Calculated properties

Within RPBE on r²SCAN geometries, vacancy-mediated gallium diffusion in nickel disilicide (space group Fm-3m) (replacing silicon, with a silicon-site vacancy as its partner) (remark: the same calculation in r2SCAN missed its lab check; an upper bound) is found to have an activation energy of diffusion at a fixed vacancy concentration of 1.27 eV.

Within RPBE//rev-vdW-DF2, the reaction Ir(MeCp)(cod)* → Ir(cyclo[CCH2CH2CHCHCH2CH2CH])(MeCp)* + H* on Ir(211) precovered with 7.7 O per nm² (1.82 nm² cell, cod: 1,5-cyclooctadiene) is found to have an energy of the transition state relative to the gas-phase reactant of 4.55 eV.

Within PBEsol on HSE06 geometries, the calcium–iron complex (Ca_Ga–Fe_Ga) in gallium(III) nitride (charge 0, spin 2, about Cs symmetry, nucleus: Fe with 4 N at 1.82 to 1.95 Å, part of the defect and with the most spin) (remark: transition-metal guests' couplings missed their lab check; the orbital term is left out, and may be large) is found to have an isotropic ⁵⁷Fe hyperfine coupling a of -10.8 MHz and an axial ⁵⁷Fe hyperfine coupling b (A∥ = a + 2b) of -1.87 MHz.

Within vdW-DF2, H2O2 adsorbed on the clean Ni(111) surface (coverage 1.20 per nm², reacted: split into 2 × OH (on Ni), 1 O-O bond opened) (remark: the same calculation in r2SCAN+rVV10 missed its lab check; other products may be lower) is found to have a reactive adsorption energy from the gas (negative if exothermic) of -3.94 eV.

The ligand transfer F* + SiCl4 → Cl* + SiFCl3, which hands Cl to the added Zn atom (originally bonded to 5 F) on ZnF2(110) with one added ZnF2 unit (1.65 nm² cell) was studied in r²SCAN+rVV10 (remark: not checked against measurements), where its adsorption energy before reaction (negative if bound) equals -0.81 eV, its reaction energy (from the separated reactants to the adsorbed products, before desorption) equals -1.39 eV and its reaction energy (from the separated reactants to the separated products, in the surface's lowest form found) equals -0.95 eV.

Within DFT-r2SCAN, an O atom (neighbours Ga at 1.83 Å (which has 4 O), Ga at 1.92 Å (3 O), In at 2.14 Å (6 O); 3.02 Å from the defect) at an O vacancy holding one H (charge -1; as H on metal; the missing O was bonded to 1 In and 2 Ga; nearest metals Ga at 1.3 Å, Ga at 1.8 Å, In at 2.4 Å, Ga at 3.1 Å and Ga at 3.6 Å) in amorphous In-Ga oxide (In:Ga = 1:5) (remark: such values missed their lab check; a learned potential made the glass; the structure isn't a minimum in HSE06; it may ionize in a larger cell; metals trap two of the electrons, and in HSE06 such forms are almost never as stable as charge +1) is found to have a quadrupole coupling C_Q of ¹⁷O of 3.69 MHz and a field-gradient asymmetry η of 0.74.

Within DFT-r2SCAN, an O atom (bonded to 2 Ga and 2 Zn; 3.75 Å from the defect) at an O vacancy with one H 2.4 Å away (charge -1; as H on metal; the missing O was bonded to 3 Ga; the metals nearest to the vacant site are Ga at 1.5 Å, Ga at 1.7 Å, Ga at 2.1 Å, Ga at 3.1 Å and Zn at 3.4 Å) in amorphous Ga-Zn oxide (Ga:Zn = 5:1) (remark: such values missed their lab check; a learned potential made the glass; metals trap two of the electrons; the sign means little, as η is near 1) is found to have a quadrupole coupling C_Q of ¹⁷O of -2.79 MHz and a field-gradient asymmetry η of 0.93.

Mg-doped rock-salt SrO (4 Mg replacing Sr in 16 formula units) (one SQS supercell relaxed to zero stress, P1 symmetry, pseudocubic a ≤ b ≤ c) was studied in PBEsol on r²SCAN+rVV10 geometries (remark: not checked against measurements), where its mean Born effective charge of O along a equals -2.37 e, its mean Born effective charge of O along b equals -2.34 e and its mean Born effective charge of O along c equals -2.31 e.

Within RPBE//rev-vdW-DF2, the H2/CoSi(100) adsorption system (Co/Si-terminated, precovered with 13.7 Si atoms nm⁻²) (lateral cell area: 1.17 nm²) (remark: the same calculation in rev-vdW-DF2 missed its lab check on clean surfaces; it binds differently on the clean surface) is found to have a change in adsorption energy from the clean surface (positive if weaker) of 0.45 eV.

Within DD-PBE0 on HSE06 geometries, Hf on In's site next to Zn on In's site in bixbyite In2O3 (space group Ia-3) (charge +1, spin 1/2, on the In site with 6 O at a mean 2.19 Å and the In site with 6 O at a mean 2.19 Å, about C1 symmetry, nucleus: In with 6 O at 2.12 to 2.43 Å, 2.43 Å from the atom with the most spin) (remark: a lower, rearranged state exists; the isotropic part lacks core polarization) is found to have an isotropic ¹¹⁵In hyperfine coupling a of -177 MHz and an axial ¹¹⁵In hyperfine coupling b (A∥ = a + 2b) of 1.90 MHz.

the reaction Al(N(CH3)2)I2* → Al(N(CH3)2)I* + I* on Al-terminated D023-ZrAl3(110) was studied in harmonic transition-state theory on r²SCAN+rVV10//rev-vdW-DF2 (remark: the same calculation in rev-vdW-DF2 missed its lab check on barriers; no saddle was found on the path), where its log10 of the backward rate constant in s⁻¹ (300 °C, per site at unit coverages) equals 10.5 and its log10 of the reaction probability per collision from the gas (300 °C) equals 0.0.

Zirconium at a substitutional site (Zr_C) in diamond (carbon) (charge -1, spin 1/2, about D2d symmetry, nucleus: Zr with 12 C at 1.93 to 2.60 Å, part of the defect and with the most spin) was studied in r²SCAN on HSE06 geometries, where its net spin on the atom (in its Voronoi cell) equals 0.419 electrons.

The reaction Si3H8(g) → SiH(SiH3)2* + H* (dissociative adsorption; SiH(SiH3)2 goes to the Si adatom and H to the Si rest atom) at an adatom and the nearest rest atom (bare Si and bare Si) on clean adatom-reconstructed Si(111)-2×2 (lateral cell size 1.54 nm²) was studied in transition-state theory on HSE06-D3(BJ)//r²SCAN+rVV10 (remark: r2SCAN+rVV10 missed its lab check on barriers), where its log10 of the rate of crossing the barrier in s⁻¹ (from the gas at 1 Torr, per free site, 400 °C) equals 1.7, its log10 of the rate of crossing the barrier in s⁻¹ (from the gas at 1 Torr, per free site, 600 °C) equals 1.7, its log10 of the rate of crossing the barrier in s⁻¹ (from the gas at 1 Torr, per free site, 800 °C) equals 1.7, its log10 of the rate of crossing the barrier in s⁻¹ (from the gas at 1 Torr, per free site, 1000 °C) equals 1.8, its log10 of the rate constant of crossing the barrier in s⁻¹ (from the adsorbed state, 400 °C) equals 8.0 and its log10 of the rate constant of crossing the barrier in s⁻¹ (from the adsorbed state, 600 °C) equals 8.9.

The zirconium–vacancy complex (Zr_La–V_O) in A-type lanthanum(III) oxide (charge 0, spin 1/2, on the O site with 4 La at a mean 2.39 Å, about Cs symmetry, nucleus: La with 6 O at 2.34 to 2.78 Å, 3.76 Å from the atom with the most spin) was studied in DFT-HSE06 (remark: this charge is never the stable one), where its net spin on the atom (in its Voronoi cell) equals 0.100 electrons, its net s spin on the atom (in its PAW sphere) equals 0.002 electrons, its net p spin on the atom (in its PAW sphere) equals 0.006 electrons, its net d spin on the atom (in its PAW sphere) equals 0.034 electrons and its net f spin on the atom (in its PAW sphere) equals 0.004 electrons.

An O atom (bonded to 2 In, 1 Ga and 1 Zn; to 1 In, 1 Ga and 1 Zn without the defect; 2.91 Å from the defect) at an O vacancy (charge 0; the missing O was bonded to 2 In and 2 Zn; nearest metals In at 1.6 Å, In at 1.8 Å, Zn at 2.3 Å, Zn at 2.5 Å and Zn at 3.2 Å) in amorphous In-Ga-Zn-O (In:Ga:Zn = 3:1:1) was studied in HSE06 on r²SCAN geometries (remark: such values missed their lab check; a learned potential made the glass; includes a lasting rearrangement of the glass), where its quadrupole coupling C_Q of ¹⁷O equals 4.30 MHz.

a single Ge adatom on W(211) was studied in transition-state theory on PBEsol (remark: the same calculation in r2SCAN+rVV10 missed its lab check on barriers), where its rate per path of hopping in the easiest direction (25 °C) equals 35000 s⁻¹, its rate per path of hopping in the easiest direction (100 °C) equals 1.4e+06 s⁻¹, its rate per path of hopping in the easiest direction (250 °C) equals 8.7e+07 s⁻¹ and its rate per path of hopping in the easiest direction (400 °C) equals 8.7e+08 s⁻¹.

Within r²SCAN molecular dynamics, the recoil ejection of F from the surface of initially adsorbate-free Al(110) slab with F added at an areal density of 2.2 nm⁻² (0.90 nm² slab at 0 K, outermost F with 1 bond to substrate Al, launched at 7.01 eV along the outward normal, single run) is found to have a magnetic moment within the F's atomic spheres (at 6.65 fs) of 0.00 μB, a magnetic moment within the F's atomic spheres (at 14.4 fs) of 0.00 μB, a magnetic moment within the F's atomic spheres (at 21.99 fs) of 0.00 μB, a magnetic moment within the F's atomic spheres (at 32.55 fs) of 0.30 μB, a magnetic moment within the F's atomic spheres (at 44.51 fs) of 0.40 μB and a magnetic moment within the F's atomic spheres (at 55.23 fs) of 0.44 μB.

Within DD-PBE0 on HSE06 geometries, W on In's site next to a vacancy of In in InGaZnO4 (space group P2/m) (Ga and Zn ordered in rows, charge -1, spin 1/2, on the In site with 6 O at a mean 2.19 Å and the In site with 6 O at a mean 2.19 Å, about C1 symmetry, nucleus: In with 6 O at 2.15 to 2.25 Å, 3.35 Å from the atom with the most spin) (remark: sensitive to the k-mesh; the isotropic part lacks core polarization) is found to have an isotropic ¹¹⁵In hyperfine coupling a of 376 MHz and an axial ¹¹⁵In hyperfine coupling b (A∥ = a + 2b) of 4.52 MHz.

Within DFT-r2SCAN, a Zn atom (bonded to 4 O; 2.67 Å from the defect) at an O vacancy holding one H (charge +1; as H on metal; the missing O was bonded to 4 Zn; nearest metals Zn at 1.9 Å, Zn at 2.0 Å, Zn at 2.2 Å, Zn at 2.3 Å and Zn at 2.7 Å) in amorphous In-Zn oxide (In:Zn = 1:5) (remark: not checked against measurements; a learned potential made the glass; without the cell's charged background, about 0.2 eV higher per unit of positive charge; with the core hole its sign may differ) is found to have an initial-state Zn 1s binding-energy shift (relative to its element's mean in the defect-free film) of -0.25 eV and an initial-state Zn 1s binding-energy shift (relative to the same atom without the defect) of 0.01 eV.

Cr on Rh's site in RhSi (space group Pnma) was studied in RPBE on r²SCAN geometries (remark: not checked against measurements), where its solution energy (against bulk Cr and bulk Rh) equals 1.52 eV.

Within DFT-HSE06, interstitial oxygen in amorphous indium gallium oxide (In:Ga = 1:1) (remark: a learned potential made the glass; not checked against measurements; it may sooner change its charge at some sites; a lower hop is often missed) is found to have a standard deviation over sites of the lowest single-hop barrier (charge -2, the spare oxide ion moves on) of 0.32 eV.

The nearest metal to an H on metal at an O vacancy holding two H (charge 0) in a-Ga2O3 was studied in LAK on r²SCAN geometries (remark: such values missed their lab check; a learned potential made the glass), where its size of the quadrupole coupling C_Q of ⁷¹Ga (mean over 16 sites where that is Ga) equals 21.8 MHz, its size of the quadrupole coupling C_Q of ⁷¹Ga (lowest of 16 sites where that is Ga) equals 4.7 MHz, its size of the quadrupole coupling C_Q of ⁷¹Ga (highest of 16 sites where that is Ga) equals 40.6 MHz, its scatter (1σ) of the size of the quadrupole coupling C_Q of ⁷¹Ga (over 16 sites where that is Ga) equals 10.4 MHz, its size of the quadrupole coupling C_Q of ⁷¹Ga (mean over the 7 sites where it's bonded to 3 O and 1 H) equals 22.0 MHz and its size of the quadrupole coupling C_Q of ⁷¹Ga (mean over the 7 sites where it's bonded to 4 O and 1 H) equals 23.8 MHz.

The 14 O atoms (those within 4 Å of the defect) at an O vacancy holding one H (charge +1; as H on metal; the missing O was bonded to 4 In; nearest metals In at 2.2 Å, In at 2.2 Å, In at 2.4 Å, In at 2.6 Å and In at 3.6 Å) in amorphous In-Ga-O with In:Ga = 2:1 was studied in DFT-r2SCAN (remark: not checked against measurements; a learned potential made the glass; without the cell's charged background, about 0.2 eV higher per unit of positive charge), where its mean initial-state O 1s binding-energy shift (relative to the same atoms without the defect) equals 0.15 eV.

Within harmonic transition-state theory on RPBE//rev-vdW-DF2, F atom transfer from adsorbed SiFN(CH3)2 to the Si-terminated Mo5Si3(110) surface, leaving SiN(CH3)2* is found to have a log10 of the forward rate constant in s⁻¹ (200 °C) of 5.7, a log10 of the forward rate constant in s⁻¹ (300 °C) of 6.9, a log10 of the forward rate constant in s⁻¹ (400 °C) of 7.8 and a log10 of the backward rate constant in s⁻¹ (300 °C, per site at unit coverages) of 7.9.

Within DFT-PBEsol, an ordered alloy with O substituting for 1 of 16 Ge atoms in germanium (space group Fd-3m) (neutral Imm2 Ge15O cell, uniaxial tension along [111], other stress components relaxed) (remark: the cell distorts with no load, and only one orientation of that was followed) is found to have a true tensile stress (at 15% tensile strain) of 10.1 GPa, a true tensile stress (at 15.6% tensile strain) of 10.3 GPa, a true tensile stress (at 15.9% tensile strain) of 10.2 GPa, a true tensile stress (at 16.2% tensile strain) of 10.3 GPa and a true tensile stress (at 17.5% tensile strain) of 10.4 GPa.

Within LAK on r²SCAN geometries, a Zn atom (bonded to 4 O; 3.92 Å from the defect) at an O vacancy holding one H (charge -1; as H on metal; the missing O was bonded to 2 In and 1 Zn; nearest metals In at 1.4 Å, In at 2.0 Å, Zn at 3.1 Å, Zn at 3.2 Å and In at 3.7 Å) in amorphous In-Zn-O with In:Zn = 2:1 (remark: such values missed their lab check; a learned potential made the glass; metals trap two of the electrons, and in HSE06 such forms are almost never as stable as charge +1; includes a lasting rearrangement of the glass) is found to have a quadrupole coupling C_Q of ⁶⁷Zn of -19.4 MHz.

Within rev-vdW-DF2, the band of the C-H stretch of CH3 bonded to C (the higher in wavenumber of 2 such; 2 modes per cell) at the reacting site after the step SiH3(NiPr2) → SiH3* + NiPr2* on clean Ru(0001) surface (A_cell = 1.0 nm²) (remark: not checked against measurements; the product may have lower forms) is found to have an infrared intensity (per cell, field normal to the surface) of 25 km/mol.

gaseous Hf(OMe)4(py)⁻ (doublet, anion of: tetramethoxo(pyridine)hafnium) was studied in ωB97X-D3(BJ), where its Hirshfeld spin population on the pyridine ligand equals 0.95.

the reaction Al(C2H5)(EtCp)* → Al(C2H5)* + (EtCp)* on Al-terminated Ni2Al3(10-11) was studied in RPBE//rev-vdW-DF2 (remark: this method puts whole depositions too far uphill; an adsorbate's ring lies on the surface, and has nearly left its metal), where its reaction energy (each species adsorbed separately) equals -0.73 eV.

Within DFT-HSE06, the niobium–vacancy complex (Nb_Sn–V_Sn) in cassiterite (stannic oxide) (charge -2, spin 1/2, about C1 symmetry, nucleus: O with 2 Sn at 2.06 to 2.10 Å, with the most spin) is found to have a net p spin on the atom (in its PAW sphere) of 0.722 electrons.

A free-standing (001) slab, 1.99 nm thick, of Al3Hf (space group I4/mmm) (D022-ordered, 9-monolayer slab, Al termination at both surfaces, T = 300 K, current parallel to [010]) was studied in PBEsol on rescaled r²SCAN geometries (remark: not checked against measurements), where its ballistic conductance per width (Fermi level shifted by -0.2 eV) equals 10.2 G₀/nm, its ballistic conductance per width (Fermi level shifted by -0.1 eV) equals 9.96 G₀/nm, its ballistic conductance per width (Fermi level shifted by +0.1 eV) equals 10.4 G₀/nm and its ballistic conductance per width (Fermi level shifted by +0.2 eV) equals 10.7 G₀/nm.

The reaction Zn-O-H* + AlMe3 → Zn-O-AlMe2* + CH4 (next cycle's ligand exchange; following O-H* + ZnMe2 → O-ZnMe* + CH4 and then O-ZnMe* + H2O → O-Zn(OH)* + CH4; the grafted Zn is bonded to one O and one OH of the surface) on α-cristobalite SiO2(101) with 4.9 single silanols per nm² (1.63 nm² cell) was studied in rev-vdW-DF2//r²SCAN+rVV10 (remark: not checked against measurements; includes a rearrangement after desorption), where its desorption energy of the gaseous product equals -0.10 eV.